Task: estimate the PBEsol result for Si6Sn5 [C2/c].
Answer: avg. 1NN shell distance (Si site) 2.990 Å

Q: What does r2SCAN+rVV10 give for Si₆H₁₈F₂N₂Pd [C2/m]?
A: The avg. 1NN shell distance (Si site) is 1.485 Å.

Q: What does HSE06 give for titanite-type CaSi₂O₅ [C2/c]?
A: The avg. 1NN shell distance (Si site) is 1.731 Å.